With HSE06@PBE, we obtain for cubic ZnS a calculated bandgap energy of 3.15 eV. As measured, ZnS (F-43m) has a band gap of 3.6 eV (β, 0 K). Calculations on a freestanding sheet of W3MoS7Te (+1.2% biaxial strain in its plane) with PBE yield a calculated bandgap energy of 1.38 eV. With HSE06@PBE, we obtain for InGaTe2 (space group P-6m2) a calculated bandgap energy of 0.75 eV. With revPBE, we obtain for a sheet of ZrMoSe4 (+2% uniaxial strain in its plane, at right angles to a shortest lattice vector) a calculated bandgap energy of 0.00 eV.